IPuS (space group Pmmn) by r2SCAN+rVV10 => magnetic polarization J 0.54 T
manganese nickel platinum antimonide (Mn₂NiPtSb₂) (space group R3m) by r2SCAN => magnetic polarization J 0.86 T, P(EF) 44 %